First-principles data

SnSi3S4Te4 [P1] by r²SCAN+D3(BJ) → V/N 30 A^3/atom
TaGaSeCl4 [C2], -3% uniaxial strain along [100], other dimensions held by HSE → calculated band gap 2.4 eV
Mg2Zn2SnSiO8 [C2/m] by SevenNet-l3i5 (machine-learned potential) → G_VRH 73.59 GPa, E_Hill 190.2 GPa, Poisson's ratio (Hill) 0.292, isotropic aggregate VP 7.143 km/s, polycrystalline transverse sound velocity 3.869 km/s, Debye temperature ΘD from the average sound velocity 578.7 K
RbHI2 [C2/c] by LAK (remark: doubtful: it includes the strain energy of another functional's geometry) → E_f -1.0 eV/atom
europium oxide fluoride (EuOF) [R-3m] by r²SCAN → V/N 14 A^3/atom
ZnHgTe2 [P3m1], -1.5% biaxial strain in the (11-20) plane by Stillinger-Weber (force field) → lowest q = 0 optical phonon frequency ν_opt (minus sign if imaginary) 29.18 cm^-1
Cd3STe2 [Imm2], -1% biaxial strain in the (001) plane by r²SCAN → strain energy per atom 0.848 meV/atom, mean biaxial stress (tension positive) -0.432 GPa
Hf4CO3 [P4/mmm] by r²SCAN (remark: doubtful: two programs disagree under PBEsol) → density ρ 13.49 g cm⁻³
In2Al2SbAs3 [P-4m2], +1.5% uniaxial strain along [001], other dimensions held by DFT-LDA (remark: without LO-TO splitting) → highest-frequency Γ mode without LO–TO splitting 353 cm^-1
SrLaCuGa [F-43m] by r²SCAN → DOS within ~0.2 eV of EF 0.676 states/eV per atom, Fermi-surface average of vF 4.503 10⁵ m/s, unscreened plasma energy averaged over polarisation directions 4.307 eV, direction-averaged ρλ 15.00 10⁻¹⁶ Ω m²
LiCa2NSe [P4/mmm] by GGA-PBEsol → V/N 18 A^3/atom
Sc6Pt4AlGa [C2/m] by optB88-vdW (remark: doubtful: it includes the strain energy of another functional's geometry) → E_f -1.1 eV/atom
WMnFeAl [F-43m], +2% biaxial strain in the (001) plane, other dimensions held by HSE (remark: doubtful) → calculated direct band gap 0.533 eV
Mg2Zn2STe2Se [Pm] by GGA-PBEsol (remark: doubtful) → ⟨ε∞⟩ 6.560, orientationally averaged refractive index in the long-wavelength limit 2.561
cubic gallium mononitride, -3% biaxial strain in the (110) plane, other dimensions held by r²SCAN → nearest-neighbor distance averaged over all atoms 1.907 Å, shortest Ga–neighbor distance in the first coordination shell 1.907 Å, maximum first-shell bond length around gallium 1.918 Å
NaAgO2 [C2/c] by r²SCAN (remark: without LO-TO splitting) → highest-frequency Γ mode without LO–TO splitting 587 cm^-1
Zr2CuAl [I4/mmm] by GGA-PBEsol (remark: without LO-TO splitting) → highest-frequency Γ mode without LO–TO splitting 338 cm^-1
SrMgZnGa2 [I-4m2], at 4 GPa by PET-OMat-S (machine-learned potential) (remark: without LO-TO splitting) → highest-frequency Γ mode without LO–TO splitting 258 cm^-1
Zr4V2C3 [P31m], on the lattice of Nb4V2C3 by GGA-PBEsol → 300 K lattice-scattering resistivity in the basal plane 58.95 μΩ-cm, ρc (phonon-limited, 300 K) 64.54 μΩ-cm, electron-phonon coupling parameter 0.424, 300 K electron mean free path 3.023 nm
MgBeSn2P2As2 [P1], +2% biaxial strain in the (001) plane by GGA-PBEsol → V/N 24 A^3/atom
Li2Ga2SeS3 [C2] by SevenNet-l3i5+D3(BJ) (machine-learned potential) → G_VRH 18.84 GPa, E_Hill 49.74 GPa, highest zone-center phonon frequency of the computed cell 403.8 cm^-1, formation energy referenced to the I-42d phases of LiGaS2 and LiGaSe2 2.698 meV/atom, Poisson's ratio (Hill) 0.320, isotropic aggregate VP 4.587 km/s
CdIn2SiO6 [R3], +0.75% biaxial strain in the (0001) plane by r²SCAN → V/N 12 A^3/atom
potassium cyanide (KCN) [Pnma] by HSE (remark: doubtful: two programs disagree under PBEsol) → calculated band gap 6.9 eV
Zn4CuSi [P4/mmm] by PET-OMat-S (machine-learned potential) → G_VRH 13.98 GPa, E_Hill 39.29 GPa, C11 91.99 GPa, C12 49.55 GPa, C13 63.61 GPa, C33 85.02 GPa